Computed values

palladium monosulfide (P63/mmc) by LAK → calculated band gap 0.00 eV [expt.: PdS (P42/m): band gap 1.6 eV (approximate, n-type)]
LiSrP (lithium strontium phosphide) (P-62m) by GW (G0W0@PBE) → calculated band gap 2.17 eV
TiWO5 (titanium tungsten oxide) (Amm2), +1.6% uniaxial strain along [010], other dimensions held by BLYP → calculated band gap 0.00 eV
SrTaO3 (strontium tantalum oxide) (Pm-3m), on the lattice of BaTaO3 by DFT-r2SCAN → calculated band gap 0.00 eV
In2AlN3 (indium aluminum nitride) (P3m1), -1% biaxial strain in the (0001) plane by AM05 → calculated band gap 0.30 eV
2H-tungsten(IV) sulfide (P63/mmc) by DFT-PBE → calculated band gap 0.99 eV [expt.: band gap 1.4 eV (2H, bulk, indirect)]
SnPt2Se6, sheet by DFT-HSE06 → calculated band gap 1.77 eV
cubic K2SnBr6 (Fm-3m) by DFT-r2SCAN → calculated band gap 1.61 eV
K3Ta2NbO9 (P4/mmm), +2.25% shear strain between [100] and [001] by PBE0@PBE → calculated band gap 4.14 eV
O2PbSV (P4/mmm), at 3 GPa by DFT-PBE → calculated band gap 0.00 eV
pyrite-type AlHO2, +2.4% uniaxial strain along [001] by HSE06@PBE → calculated band gap 7.17 eV
intermetallic YSn3 (Fm-3m) by DFT-PBEsol → calculated band gap 0.00 eV
Hf2Zr2TiO10 (hafnium zirconium titanium oxide) (R-3m) by DFT-HSE06 → calculated band gap 3.61 eV
wurtzite magnesium telluride, -1.5% biaxial strain in the (0001) plane by DFT-PBEsol → calculated band gap 2.39 eV [expt.: unstrained MgTe (β, wurtzite, P63mc): band gap 3.49 eV (direct)]
SnSi3Ge4 (Amm2), +2.4% biaxial strain in the (001) plane by DFT-HSE06 → calculated band gap 0.54 eV
MoSe2Te2W (P3m1), +1.5% biaxial strain in the (0001) plane by GLLB-SC → calculated band gap 0.76 eV